Simulation summary

[r2SCAN meta-GGA] MoCa2SrO6 (space group P21/c): hole mass (at 3° from the normal to the ab plane) = 3.0 m_e, hole mass (along b) = 7.7 m_e, hole mass (at 3° from a) = 9.2 m_e
[r²SCAN+rVV10] C10H8I3N2Sb (space group P-1): hole mass (at 5° from [101]) = 1.7 m_e, hole mass (at 8° from [1−1−1]) = 4.9 m_e, hole mass (at 5° from [110]) = 31 m_e